Simulation summary

Formula  Symmetry  Case  Theory  Remark  Result
HF adsorbed on hydroxylated wurtzite ZnO(0001), with 5.6 bridging OH per nm²  -  coverage 0.92 per nm², reacted: split into F (on Zn) and H (on O), 1 F-H bond opened  r²SCAN+rVV10  not checked against measurements; the slab has an unscreened polarization field; other products may be lower  reactive chemisorption energy, gas-phase reference (negative = exothermic) -1.71 eV
isolated Cu adatom on 2 ML of pseudomorphic Ir on Rh(111)  -  -  r²SCAN+rVV10  this method missed its lab check on metal adatoms; the program warned about an electronic state; the slab's magnetism may be an artefact; the added element's arrangement is assumed  atomic adsorption energy with respect to the isolated atom (negative means binding) -3.706 eV
Si0.5Ge0.5(100), with OH on each dimer's Si and H on its Ge, on alternate sides of the row, after replacing 3.3 OH per nm² by Cl  -  reaction OH(surface) + 1/2 Cl2(g) → Cl(surface) + 1/2 O2(g) + 1/2 H2(g), 1.23 nm² supercell  rev-vdW-DF2//r²SCAN+rVV10  r2SCAN+rVV10 missed its lab check on metals; one random arrangement of the alloy  mean ΔE_rxn from zero up to this coverage 1.32 eV
In-Ga-O in the amorphous phase (In:Ga at. ratio 1:1)  -  In atom (neighbours O at 2.05, 2.07, 2.08, 2.21 and 2.23 Å; nearest metal In at 2.94 Å; 4.87 Å from the defect) at an O vacancy holding two H (charge +1; as H2; the missing O was bonded to 1 In and 2 Ga; nearest metals Ga at 1.8 Å, In at 2.1 Å, Ga at 3.0 Å, Ga at 3.0 Å and Ga at 3.2 Å)  LAK on r²SCAN geometries  a learned potential made the glass; it may ionize in a larger cell; this form is never the stable one in HSE06  s-projected atomic spin population (PAW sphere) 0.005 electrons; l = 1 projected spin population in the atom's PAW augmentation sphere 0.002 electrons; l = 2 spin population in the atom's PAW augmentation sphere 0.000 electrons
neutral S atom interacting with a neutral Se atom in vacuum  -  putative electronic ground state  scalar-relativistic r²SCAN  -  energy of the next electron configuration found above the lowest at 0.3 Å separation 0.15 eV; energy of the next electron configuration found above the lowest at 0.35 Å separation 0.04 eV; energy of the next electron configuration found above the lowest at 0.4 Å separation 0.79 eV; energy of the next electron configuration found above the lowest at 0.6 Å separation 0.09 eV; energy of the next electron configuration found above the lowest at 0.7 Å separation 0.45 eV
gas-phase dissociative ionization e⁻ + TiCl3(NHtBu) → TiCl3 + NHtBu⁺ (rearranged) + 2 e⁻  -  -  B2GP-PLYP-D3(BJ)//ωB97X-D3(BJ)  not checked against measurements  thermodynamic threshold energy at 0 K 8.53 eV
tetragonal Hf2Zn  I4/mmm  r2SCAN-optimized geometry  r²SCAN with spin–orbit coupling + Boltzmann transport with a constant mean free path  not checked against measurements  orbital MR (B ⊥ I, Bλ = 100 T nm, three-axis average) 0.68 %; orbital MR (B ⊥ I, Bλ = 1000 T nm, three-axis average) 31 %; orbital Δρ/ρ (B ∥ I, three-axis average, Bℓ = 100 T nm) 0.37 %; orbital Δρ/ρ (B ∥ I, three-axis average, Bℓ = 1000 T nm) 17 %
free-standing HfO2 slab (parent phase: polar orthorhombic Pca21, orientation: (010), cation layers: 6)  -  unpassivated film, in-plane lattice biaxially strained by +3%, c is the polar axis  HSE06 on r²SCAN+rVV10 geometries  this method missed its lab check; it may have no barrier to the lower form; only metastable; the k-mesh can miss a band edge  mean bulk-based ionization potential (IP) of the top and bottom surfaces 8.77 eV
tetragonal (P42/nmc) Hf0.5Zr0.5O2 with Ba on 3.12% of the cation sites and compensating vacancies on 1.56% of the O sites  -  clamped to the polar phase's (111) plane at +3% biaxial strain, in its own lowest orientation, one quasi-random Zr16Hf15BaO63 cell  r²SCAN+rVV10  the tetragonal cell is distorted, and is tetragonal only on average  effective CN of O 3.3; mean bond distance of O to its bonded neighbours 2.147 Å
the reaction Al(iPr-amd)(C2H5)* → Al(C2H5)* + iPr-amd* on Al-terminated θ-CuAl2(001)  -  iPr-amd: N,N'-diisopropylacetamidinate  r²SCAN+rVV10//rev-vdW-DF2  this method puts whole depositions too far uphill  energy change of the surface reaction, each species adsorbed on its own 0.04 eV
β-silicon carbide  -  Ta_C, charge state +3, Ta relaxed off-center, resembling an interstitial–vacancy pair, free-carrier scattering neglected  PBEsol (partly with r²SCAN force constants) + T-matrix and Boltzmann transport  the same calculation in r2SCAN missed its lab check on dopants that give free carriers; the defect's scattering is probably a little low; may not be converged in the phonon mesh; rough, as it's largely extrapolated to long waves  lattice thermal conductivity κ_L (300 K, 1e21 defects/cm³) 30.0 W m-1 K-1
cyclo[C(C)CCCCHCH] adsorbed on Ru(10-15)  -  -  optB88-vdW//rev-vdW-DF2  the same calculation in rev-vdW-DF2 missed its lab check  formation energy referenced to gas-phase CH4 and H2 8.11 eV
SiCl2I2(a) → SiCl2I(a) + I(a) on NiSi(111)-Ni/Si  -  -  harmonic transition-state theory on optB88-vdW//rev-vdW-DF2  the same calculation in rev-vdW-DF2 missed its lab check on barriers  log10 of the rate constant of the forward reaction in s⁻¹ at 200 °C 11.9; log10 of the rate constant of the forward reaction in s⁻¹ at 300 °C 12.1; log10 of the rate constant of the forward reaction in s⁻¹ at 400 °C 12.2; log10 of the reverse rate constant in s⁻¹ at 300 °C, per site at unit coverages -3.1; log10 of the fraction of gas-phase collisions with the surface that lead to reaction at 300 °C 0.0
gaseous Pt(CO)2(NCMe)⁺  -  doublet, cation of: (acetonitrile)dicarbonylplatinum  ωB97X-D3(BJ)  -  length of the shortest bond between central Pt and ligand C 1.921 Å; longest Pt(center)–C(ligand) distance 1.995 Å; Pt–N distance 2.056 Å; θ(C–Pt–C) 97 deg; smallest angle subtended at platinum by its carbon and nitrogen neighbours 99 deg; maximum C–Pt–N valence angle 163 deg
α-cristobalite SiO2(101) with 4.9 Q3 silanols (single Si-OH) per nm²  -  reaction OH* + aniline → NHPh* + H2O (surface group's replacement), 1.63 nm² supercell  r²SCAN+rVV10  -  d_Si-N (new bond, final state) 1.71 Å
wurtzite CdS  P63mc  interstitial N  HSE06  a lower state may be missing; a charge may not be stable; this method missed its lab check  highest stable charge state 2 e